Simulation summary

Calculations on the silver iridium sulfide AgIrS$_{2}$ (R$\bar{3}$m, rhombohedral) with MACE-MPA-0 (machine-learned potential) yield an incompressibility of 82 GPa.